r2SCAN gives P substituting for O (site 3 of 4) in Li6Nb2O7 (space group P-1) (3.57% P) an a-axis length of 5.262 Å, a b of 5.309 Å, a c-axis lattice parameter of 6.084 Å, an average bond length at the dopant site (6 nearest neighbors) of 2.357 Å and a per-atom volume change ΔV/V_0 of 3.131 %.
HSE06+D3 gives WMoS3Te (space group Pm) a calculated band gap E_g of 1.19 eV.
r2SCAN predicts that Y2Cu3InGa4 (space group C222) has an a-axis length of 5.781 Å, a b of 5.811 Å and a c-axis lattice parameter of 10.66 Å.
LDA gives a sheet of PbSnTe2 (space group Amm2) (2 layers) a harmonic mean of the directional hole effective masses of 0.110 mₑ.
PBEsol gives the (100) surface of UNCl (space group P4/nmm) (3.8 Å film) a magnetic moment of 0.67 μB/atom.
PBEsol+DMFT predicts that Mg3VO4 (space group P2/c) has a largest local d moment surviving at long times in the paramagnet of 2.908 μ_B and a largest equal-time local magnetic moment of any d shell of 2.983 μ_B.
r2SCAN gives BaYPt2P2 (space group P-3m1) a volume per atom of 21.6 Å^3/atom.
N12 gives the point defect Ga_Si in orthorhombic Pt3Si (1 of 8 replaced) (remark: doubtful: it includes the strain energy of another functional's geometry) a substitutional energy of 0.49 eV.
MS-PBEl gives a (110) slab of Mg5NiZn4 (space group P4/mmm) (thickness t = 9.0 Å) (remark: doubtful: the cells may differ in a second way, such as a distortion that only some of them made, so their differences needn't come from the stated change) a WF of 3.81 eV.
PBEsol predicts that a (110) slab of AgSn (space group I4/m) (thickness t = 22.5 Å) has a WF of 4.21 eV.
mBEEF gives the neutral point defect Sn_Si in SiSn (space group Fmmm) (48-atom supercell, Si-rich conditions) (remark: doubtful: it includes the strain energy of another functional's geometry) a formation energy E_f of -0.71 eV.
PET-OMat-S (machine-learned potential) predicts that the point defect Li_Hf in c-Hf3N4 (1 of 12 replaced) has a substitutional energy of 5.76 eV.
PBEsol predicts that Pd19PtAl8 (space group C2) has a density of states N(E) averaged over approximately E_F ± 0.4 eV of 0.371 states/eV per atom.
PBEsol gives a (010) slab of Au2CuSn3 (space group Cmcm) (thickness t = 11.2 Å) a surface energy per unit area of 0.76 J m-2.
PBEsol predicts that KSmTe2 (space group R-3m) has an a-axis length of 4.557 Å, a c-axis lattice parameter of 24.10 Å, a crystal density of 5.113 g cm⁻³, an average distance from each atom to its closest neighbor of 3.225 Å and an average distance between Sm and its 6 nearest neighbours of 3.132 Å.
PBEsol+DMFT predicts that the (101) surface of VCo4Al5 (space group P4/mmm) (5.5 Å film) has a calculated band gap E_g of 0.00 eV.